First-principles data

r2SCAN+U predicts that BaNi4O8 (R-3m) has a modulus of elasticity in shear of 46 GPa and a modulus of elasticity in tension of 119 GPa.

r2SCAN predicts that NaPt4Cd8 (I4/mmm) has a modulus of elasticity in shear of 36 GPa and a modulus of elasticity in tension of 96 GPa.

r2SCAN+DMFT at 600 K with J = 1.2 eV and a fixed double counting, paramagnetic, from the conductivity under 0.5 eV predicts that Fe3Al2Ge (P-3m1) (j: 1.2, double counting: fixed, bands: r2scan, kelvin: 600, wavelength: 5000) has a plasma energy ħω_p from σ_1(ω) below 0.5 eV in dynamical mean-field theory of 4.14 eV.

r2SCAN+rVV10 gives CaAl2Ge2O8 (P-1) a net magnetization of 0.00 μ_B/atom.

r2SCAN+rVV10 predicts that Na2Mg3F8 (Cmcm) has a bulk modulus of 72 GPa.

HSE06 with independent particles predicts that Mg2CdWO6 (R3) (wavelength: 589) has an α at 589 nm based on the HSE06 electronic structure of 0 per μm, an ion-clamped IPA dielectric constant computed on HSE06 bands of 4.04 and an Abbe number from the HSE06 band structure of 26.0.

r2SCAN gives the (111) surface of Gd3Ni6Al2 (Im-3m) a workfunction of 3.66 eV.

r2SCAN gives MgAl2Te4 (I-4) a lattice thermal conductivity along the most conductive direction at 300 K (BTE, r2SCAN) of 6.53 W m⁻¹ K⁻¹.

r2SCAN+rVV10 gives KNdTe2 (R-3m) an enthalpy of formation of -1.68 eV/atom.

r2SCAN gives Pd2CuBe (P4/mmm) a net magnetization of 0.00 μ_B/atom.

r2SCAN+rVV10, with independent particles gives ordered Mg0.5Zn0.5SnAs2 (I-4) (gap: own, wavelength: 365, period: 100, width: 30, height: 150) a refractive index n of the film at 365 nm of 3.61 and a k_film(365 nm) of 1.47.

PBEsol predicts that a (0001)-oriented MAX-phase Hf2AlC surface has a surface energy σ of 2.02 J m-2.

r2SCAN predicts that Mg9Ag11In4 (Cmmm) has an a* minus b* in the CIE L*a*b* colour space of -0.5.

r2SCAN+rVV10 gives Sc4TiN5 (I4/mmm) a net magnetization of 0.00 μ_B/atom.

PBEsol predicts that a (010)-oriented Au3In surface (Pmmn) has a workfunction of 4.71 eV.

r2SCAN gives Y4AsS2 (Cmcm) a net magnetization of 0.00 μ_B/atom.

r2SCAN+rVV10 predicts that a (201)-oriented SrPd2Sn4 surface (Cmcm) has a workfunction of 3.98 eV.

r2SCAN predicts that the (110) surface of Li4OsO5 (I4/m) has a surface energy σ of 0.54 J m-2.

r2SCAN gives Tm4B6O15 (C2/c) an enthalpy of formation of -3.23 eV/atom.

r2SCAN predicts that LiPaPd6 (P4/mmm) has an enthalpy of formation of -0.66 eV/atom.

r2SCAN predicts that La4SnSe3 (I4/mmm) has a crystal density of 6.22 g/cm³, a decomposition energy ΔE_d (compound minus competing phases) of -3 meV atom⁻¹, an energy of cohesion of 5.26 eV/atom and a DOS at the Fermi level of 0.42 per eV per atom.

Boltzmann equation in r2SCAN predicts that BeCdGe2P4 (I-4) has a fractional contribution of intermode tunnelling to κ_ph at T = 300 K from the phonon Boltzmann equation in r2SCAN of 0.28 %, a ratio of maximum to minimum directional lattice thermal conductivity at 300 K from the Boltzmann transport equation with the r2SCAN functional of 1.22, a lattice contribution to the thermal conductivity along the least conducting axis at 300 K, calculated by solving the BTE with the r²SCAN functional of 17.59 W m⁻¹ K⁻¹, a mean relative phonon linewidth at 300 K (BTE, r2SCAN) of 0.47 % and a directionally averaged lattice thermal conductivity κ_L at 300 K from the r2SCAN phonon BTE of 20.17 W m⁻¹ K⁻¹.

HSE06 predicts that PbY2Te4 (P2/m) has a calculated minimum direct energy gap of 1.79 eV, a crystal density of 5.92 g/cm³ and a decomposition energy ΔE_d (compound minus competing phases) of 28 meV atom⁻¹.

phonons alone in r2SCAN, at 300 K gives BaRhCd (Pnma) a r2SCAN electron mean free path at 300 K of 7.0 nm.

HSE06 gives MgScCrS4 (Imma) a calculated minimum direct energy gap of 2.67 eV.

HSE06+D3 predicts that AgPbI3 (Cmc21) has a volume of 37.7 Å³ per atom.

r2SCAN+rVV10 gives thallium tungstate (C2) a calculated E_g of 3.50 eV.

r2SCAN gives Ti3CuO (Cmcm) a crystal density of 5.71 g/cm³, a decomposition energy ΔE_d (compound minus competing phases) of 27 meV atom⁻¹, an energy of cohesion of 5.41 eV/atom and a DOS at the Fermi level of 0.74 per eV per atom.

r2SCAN+rVV10 predicts that Hf3GeO8 (I-42m) has a bulk modulus of 235 GPa.

Meep, on r2SCAN predicts that Cu2ZrIn (Fm-3m) has a wire-grid PER at 365 nm of 34.1 dB and a TM transmittance of the wire-grid polarizer at 365 nm of 64 %.

r2SCAN predicts that SrMgGe (Pnma) has a modulus of elasticity in shear of 35 GPa and a modulus of elasticity in tension of 82 GPa.

Boltzmann equation in r2SCAN+U predicts that GaCrO3 (C2/c) (remark: without scattering by spins) has a lattice thermal conductivity anisotropy κ_max/κ_min at 600 K (r2SCAN+U, BTE) of 1.66, a r2SCAN+U BTE phonon thermal conductivity κ_ph in the direction of poorest heat conduction at 600 K of 9.75 W m⁻¹ K⁻¹ and an isotropically averaged lattice contribution to the thermal conductivity at 600 K (DFT+U, r2SCAN functional) of 12.73 W m⁻¹ K⁻¹.